DFT results

Compound; Symmetry; Case; Theory; Remark; Result
2H-molybdenum(IV) selenide; -; Sn_Mo center; hybrid DFT (HSE06); -; "transition level above valence band (0/-1) 0.52 eV; transition level below conduction band (0/-1) 0.90 eV; transition level above valence band (-1/-2) 1.01 eV; transition level below conduction band (-1/-2) 0.40 eV"
amorphous form of Ga2O3; -; "Ga atom (neighbours O at 1.87, 1.89, 1.92, 1.97 and 1.99 Å; nearest metal Ga at 2.90 Å; 4.7 Å from the defect) at an O vacancy (charge +1; the missing O was bonded to 3 Ga; nearest metals Ga at 1.7 Å, Ga at 2.1 Å, Ga at 2.4 Å, Ga at 3.2 Å and Ga at 3.4 Å)"; DFT (r2SCAN); "a learned potential made the glass; this form is never the stable one in HSE06"; "net s spin on the atom (in its PAW sphere) 0.008 electrons; net p spin on the atom (in its PAW sphere) 0.006 electrons; net d spin on the atom (in its PAW sphere) 0.001 electrons"
aqueous equilibrium [Ce(H2O)8]³⁺ + C2H4O7P2⁴⁻ ⇌ [Ce(C2H5O7P2)(OH)(H2O)5]⁻ + 2 H2O; -; ligand, in any protonation state: 1-hydroxyethane-1,1-diphosphonate; r2SCAN-D4/SMD//B3LYP-D4 with no outer waters; "the same calculation in ωB97M-V/SMD missed its lab check; the method's mean absolute error on like measurements is 8.8 log units; Ce's f orbital was held fixed, which can move it by several kJ/mol"; log10 of the binding constant at 25 °C 30.5
gas-phase pre-insertion complex of SiH4 and GeH2 leading to GeH3SiH3; -; singlet; ωB97X-D3(BJ); -; "Si-H distance (bond that the reaction breaks) 1.56 Å; Si-H Mayer bond order (bond that the reaction breaks) 0.65; Si-Ge distance (bond that the reaction forms) 2.89 Å; Si-Ge Mayer bond order (bond that the reaction forms) 0.33; Ge-H distance (bond that the reaction forms) 1.83 Å; Ge-H Mayer bond order (bond that the reaction forms) 0.30"
aqueous [Ru(C4H13N3)(H2O)3]³⁺; -; "octahedral, doublet, ligand bound by 3 amine N; ligand, in any protonation state: diethylenetriamine"; B3LYP-D4/C-PCM with no outer waters; -; "bond length from Ru to the ligand's amine N 2.069 Å; bond length from Ru to water 2.113 Å"
bare Cu(111); -; "tricarbonyl(trimethylenemethane)ruthenium adsorbed on a full inhibitor layer of hexafluoroacetylacetone (enol) (bound by Hhfac → C5HO2F6* + ½ H2; 2.7 per nm²), less one molecule per cell,, 1.48 nm² cell"; transition-state theory on r2SCAN+rVV10; "not checked against measurements; the inhibitors move aside, over an unknown barrier; with estimated vibrations"; "Arrhenius activation energy of molecular desorption (250 °C) 1.32 eV; log10 of the prefactor of molecular desorption in s⁻¹ (250 °C) 17.6; log10 of the rate constant of molecular desorption in s⁻¹ (150 °C) 1.9; log10 of the rate constant of molecular desorption in s⁻¹ (250 °C) 4.9; log10 of the rate constant of molecular desorption in s⁻¹ (350 °C) 6.9"
F2 adsorbed on AlN(0001), with NH2 on three in four of the top Al atoms and NH3 on the rest; -; coverage 1.00 per nm², reacted: split into HF (with H from the surface, unbound) and F (on Al), 1 F-F bond opened; r2SCAN+rVV10; the slab has an unscreened polarization field; "net Bader charge on the adsorbate's original atoms -1.68 e; vacuum level shift on adsorption 0.74 eV"
bare Mo(110) surface; -; "reaction MoO2Br2 → MoO2Br* + Br* at a full inhibitor layer of acetic acid (bound by AcOH → C2H3O* + O* + ½ H2; 3.9 per nm²), 1.54 nm² cell, gas at 10 Pa"; transition-state theory on rev-vdW-DF2//r2SCAN+rVV10; "not checked against measurements; an unconfirmed saddle; with estimated vibrations"; "Arrhenius activation energy of the reaction from the adsorbed state (400 °C) 0.21 eV; log10 of the rate constant of the reaction from the adsorbed state in s⁻¹ (400 °C) 11.7; log10 of the reverse rate constant in s⁻¹ (400 °C) 10.4; log10 of the forward rate per site in s⁻¹, ignoring the reverse reaction (400 °C) 4.1"
reaction Ti(N(CH3)2)3(NH3)(Cp)* → Ti(N(CH3)2)3(Cp)* + NH3* on N/Ti-terminated TiN(100); -; -; RPBE//rev-vdW-DF2; only an estimate, as no saddle converged; activation barrier from the adsorbed reactant 0.31 eV
hexagonal lanthanum sesquioxide; -; diffusion of the Hf_La-V_La complex, path: the lowest for long-range travel within one plane, charge -2; hybrid DFT (HSE06); not checked against measurements; migration barrier 1.83 eV
capture of a free electron by vapor-phase Te(NH2)2 with dissociation to Te(NH2)⁻ + NH2; -; -; CCSD(T)//ωB97X-D3(BJ); not checked against measurements; thermochemical threshold energy at 0 K 0.72 eV
InMe3 adsorbed on Ge(100)-(2×1), with one OH and one H on each dimer, and every OH on the same side of the row; -; coverage 0.78 per nm², reacted: split into InC2H6 (on O) and CH3 (on Ge), 1 In-C bond opened; RPBE-D3//r2SCAN+rVV10; "not checked against measurements; other products may be lower"; reactive adsorption energy from the gas (negative if exothermic) -1.19 eV
Al2Ti; Cmmm, orthorhombic; substitutional Al on the Ti sublattice paired with a single Ti vacancy, with the a axis shorter than b; RPBE; "the same calculation in r2SCAN missed its lab check on diffusion in compounds; may not be converged with the cell's size; uses lower magnetic states in which it wasn't relaxed"; "migration barrier (along b) 2.33 eV; activation energy of diffusion, formation plus migration (along b, stoichiometric crystal at 300 °C) 4.51 eV; migration barrier counted from the lowest metastable state on its path (along b) 2.24 eV"
H interstitial in amorphous In-Ga-Zn-O (In:Ga:Zn = 1:2:1); -; 171-atom sample no. 1; DD-PBE0 + transition-state theory with r2SCAN prefactors; "a learned potential made the glass; the activation energy is too high, to judge by measurements"; "log10 of the defect's diffusivity in cm²/s (charge +1, at 100 °C) -19.2; log10 of the defect's diffusivity in cm²/s (charge +1, at 200 °C) -15.4; log10 of the defect's diffusivity in cm²/s (charge +1, at 300 °C) -12.9; log10 of the defect's diffusivity in cm²/s (charge +1, at 400 °C) -11.2"
pair of neutral Ne and Tc atoms in vacuum; -; lowest electronic state found, spin-unrestricted; scalar-relativistic r2SCAN; -; "expectation value of S² (1.1 Å apart) 0.77; expectation value of S² (1.2 Å apart) 3.78; expectation value of S² (1.3 Å apart) 3.78; expectation value of S² (1.4 Å apart) 3.77; expectation value of S² (1.5 Å apart) 3.77; expectation value of S² (1.6 Å apart) 3.78"
vanadium(III) nitride; P-6m2, hexagonal; ruthenium impurity atoms dissolved, rich limits set by the pure elements or spontaneous vacancies, ignoring other compounds; DFT (r2SCAN); "not checked against measurements; this route is in doubt"; "equilibrium activation energy of diffusion as an interstitial, from its most stable site (V-rich) 9.65 eV; equilibrium activation energy of diffusion as an interstitial, from its most stable site (N-rich) 12.36 eV"
Ga-N bond breaking by Cl⁻(aq) in GaN modeled as a Ga(OH)2(H2O)-NHGa(OH)2(H2O) cluster; -; 3 further explicit waters, etchant at 1 mol/L, a path on which the metal first binds the new group; PBE0-D3(BJ)/SMD//B3LYP-D4; "this method missed its lab check; in ωB97M-V/SMD it lies below a neighboring minimum, so is no barrier from that side; includes the metal's uptake of water; the metal may hold too few waters; forms with a further bridge, which can be much lower, were left out"; Gibbs energy of the first transition state relative to the separated reactants (Ga-Cl forms and H transfer, 25 °C) -3.5 kJ/mol
Sr-doped antipolar orthorhombic Pbca HfO2 with 6.25% Sr on the cation sites and 3.12% charge-compensating O vacancies on the O sites; -; stress-free, one quasi-random Hf30Sr2O62 cell; DFT (r2SCAN); not checked against measurements; "shortest edge of the pseudocubic cell 5.040 Å; middle edge of the pseudocubic cell 5.138 Å; longest edge of the pseudocubic cell 5.222 Å"
disordered RuO2 layer on Ru(0001), with 3.8 OH per nm² (a model of ruthenium's native oxide); -; "reaction O-H* + Hf(NMe2)4 → O-Hf(NMe2)3* + HNMe2 (Hf(NMe2)4 = tetrakis(dimethylamido)hafnium) at a full inhibitor layer of acetic acid (bound by AcOH + OH* → C2H3O2* + H2O; 3.8 per nm²), less one molecule per cell,, 1.57 nm² cell"; rev-vdW-DF2//r2SCAN+rVV10; "not checked against measurements; from a constrained structure, not a true saddle; its electronic state is in doubt; one patch of a glass that a learned potential made; other bonds change too; the reference layer relaxed to a lower form"; "transition-state energy (relative to the separated reactants) -1.85 eV; shift of the transition-state energy by the inhibitor (inhibited less uninhibited surface, each at its best site) 0.94 eV"
amorphous InGaZnO4 generated with a cooling rate of 270 K/ps; -; Ga atom (bonded to 6 O at 1.88 to 2.34 Å), defect-free, quenched sample 4; LAK on r2SCAN geometries; "such values missed their lab check; a learned potential made the glass; the sign means little, as η is near 1"; quadrupole coupling C_Q of ⁷¹Ga 24.8 MHz
pair of neutral K and Co atoms in vacuum; -; lowest electronic state found, spin-unrestricted; scalar-relativistic r2SCAN; -; "expectation value of S² (1.1 Å apart) 0.00; expectation value of S² (1.2 Å apart) 0.00; expectation value of S² (1.3 Å apart) 0.00; expectation value of S² (1.4 Å apart) 0.00; expectation value of S² (1.5 Å apart) 0.00; expectation value of S² (1.6 Å apart) 2.03"
wurtzite AlN with Ca on 12.5% of the cation sites and Ti on 12.5% of the cation sites; -; stress-free, one quasi-random Al36Ca6Ti6N48 cell, single domain; DFT (PBEsol); not checked against measurements; "piezoelectric constant e33 1.79 C/m²; piezoelectric constant e31 -0.57 C/m²; piezoelectric constant e15 -0.31 C/m²; piezoelectric constant e31,f of a clamped film -1.41 C/m²"
pristine Ru(0001); -; "Ta atom (in Cl4Ta; bonded to 4 Cl, and to 2 Ru of the surface) of the adsorbed product of the step TaCl5 → TaCl4* + Cl*, coverage 0.99 per nm²"; PBEsol ΔSCF on r2SCAN+rVV10 geometries; "its lab check passed, but had no case like this; its calibration, in a metal, may not carry over; the product may have lower forms; less sure for a transition metal in a compound"; core-level Ta 4f7/2 binding energy (from the Fermi level, calibrated to one measured line) 23.87 eV
the gas-phase dissociative electron attachment e⁻ + IrCl(CO)2 → IrCl(CO)⁻ + CO; -; -; r2SCAN-D4//ωB97X-D3(BJ); not checked against measurements; thermochemical threshold energy at 0 K -0.34 eV
Si dangling bond (backed by two O and one Si) with added F near the interface of SiO2 on Si(111); -; 1.4 Å into the amorphous SiO2 from interface 1; hybrid DFT (HSE06); one site in one model; "net spin moment (charge state 0) 0.00 μB; length of the F atom's shortest bond, to Si (charge state 0) 1.61 Å; intrinsic atomic orbital (IAO) charge of the F atom (charge state 0) -0.54 e"
reaction Me-amd* → CH3NC(CH3)NCH2* + H* on Al-terminated RuAl(100); -; Me-amd: N,N'-dimethylacetamidinate; rev-vdW-DF2; -; "C-H distance in the transition state (breaking bond) 1.50 Å; magnitude of the transition state's imaginary frequency (rigid slab) 1330 cm-1; net Bader charge on the adsorbate in the transition state -1.51 e; zero-point correction to the forward barrier -0.18 eV"
amorphous mixed oxide of indium, gallium and zinc in the atomic proportions 4:1:1; -; "In atom (bonded to 5 O; to 6 O without the defect; 2.15 Å from the defect) at an O vacancy (charge 0; the missing O was bonded to 3 In and 1 Zn; nearest metals Zn at 1.9 Å, In at 2.0 Å, In at 2.1 Å, In at 2.3 Å and In at 3.7 Å)"; DFT (r2SCAN); "such values missed their lab check, which had only other elements; a learned potential made the glass; it may ionize in a larger cell"; "quadrupole coupling C_Q of ¹¹⁵In 164 MHz; field-gradient asymmetry η 0.89"
the aqueous oxidation of the Si-Si bond of Si(BH3⁻)(SiH3)(OH)-SiH3 (a cluster model of silicon with boron) by H2O2; -; 3 further explicit waters, etchant at 1 mol/L, one-step oxidation; r2SCAN-D4/SMD//B3LYP-D4; this method missed its lab check; "Gibbs energy barrier at 25 °C (largest rise from the reactants or any minimum reached first) 70.8 kJ/mol; log10 of the Eyring rate per bond in s⁻¹ (25 °C, 1 mol/L of etchant) 0.4"
(10-10) surface of LaCl3; -; reaction La(NH3)* + NH3(g) → La(NH3)2* at a top La atom (originally bonded to 8 Cl), 1.96 nm² cell; r2SCAN+rVV10; "not checked against measurements; a state may be metastable"; reaction energy of the ligand's uptake -0.61 eV
gaseous MoSCl2⁺; -; cation of: dichlorosulfidomolybdenum; ωB97M-V//ωB97X-D3(BJ); -; ground-state spin multiplicity 2
aluminium antimonide; F-43m, cubic; anti-phase boundary on the (110) plane, with 10×10²⁰ free electrons per cm³; DFT (r2SCAN); not checked against measurements; fault energy 403 mJ/m²
alpha-AlF3; R-3c; interstitial Ni; hybrid DFT (HSE06); "a lower state may be missing; this method missed its lab check on levels"; "zero phonon line (electron capture at charge +2) 5.63 eV; relaxation energy (electron capture at charge +2) 2.00 eV; mean phonon energy (electron capture at charge +2) 60 meV; lower bound on the Huang Rhys factor (electron capture at charge +2) 33.1; classical barrier to nonradiative capture (electron capture at charge +2) 1.64 eV; emission peak if radiative (electron capture at charge +2) 3.62 eV"